DFT results

RuAl bicrystal (CsCl structure type) with Al atoms replaced by Ni at its Σ9 (221)[1-10] symmetric tilt boundary, boundary loaded with 1.25 solute atoms per nm²; r2SCAN; minimum Ni–Ru separation: 2.34 Å; minimum Ni–Al separation: 2.68 Å; Bader charge of the Ni solute: -0.35 e; expansion normal to the boundary relative to the clean boundary: -0.02 Å